Pd$_2$Pt$_8$Ga (C2/m, monoclinic) / DFT (r2SCAN) / 4p-projected electron count per Ga site in the occupied bands: 2.2 / centre of gravity of the occupied Ga 4p states with respect to the Fermi energy: -5.08 eV